TiCoZn2 (Pmmn)
functional: r2SCAN meta-GGA
second-order elastic constant C11: 269 GPa
second-order elastic constant C12: 73.4 GPa
second-order elastic constant C13: 73.5 GPa
second-order elastic constant C22: 192 GPa
second-order elastic constant C23: 107 GPa
second-order elastic constant C33: 196 GPa

tetragonal NbAs (No. 109)
functional: r2SCAN meta-GGA
second-order elastic constant C11: 293 GPa
second-order elastic constant C12: 139 GPa
second-order elastic constant C13: 114 GPa
second-order elastic constant C33: 239 GPa
second-order elastic constant C44: 92.4 GPa
second-order elastic constant C66: 171 GPa